Calculated properties

HSE06+D3(BJ) gives the Br_Se defect (site 1 of 4) in TiZr2TaSe8 [C2/m] (1 out of 16) a N(E) within ~0.4 eV of EF of 0.170 states/eV per atom.
DFT-r2SCAN gives a neutral Fe vacancy in TiVFeCo [F-43m] (32-atom cell) (remark: doubtful) a mean outward NN displacement Δr around the defect of -0.117 Å and a displacement d_max of the most displaced host atom of 0.175 Å.
DFT-r2SCAN predicts that a (100)-oriented In4GeS3 surface [Pmmn] (8.3 Å thick film) has a WF of 4.03 eV.
AM05 predicts that the (110) surface of BaZn2 [Imma] (4.2 Å film) has a WF of 0.93 eV.
PET-OMat-S (machine-learned potential) predicts that Ta substituting for Mo in Mo2GaC MAX phase [P63/mmc] (1 in 16) has a ΔE_sub of -0.82 eV.
DFT-PBEsol predicts that a (100)-oriented Mg2SSe surface [Pmmn] (9.4 Å thick film) has a calculated minimum vertical band gap of 1.075 eV.
rMS-RPBEl gives a (110)-oriented Y2PdGe surface [Amm2] (11.5 Å thick film) a WF of 3.48 eV.
DFT-r2SCAN gives the (100) surface of Ru3RhAl4 [I4/mmm] (4.2 Å film) an average nearest-neighbor distance of 2.530 Å, a z_max − z_min of the slab's atomic positions of 2.115 Å and a shortest interatomic distance of 2.529 Å.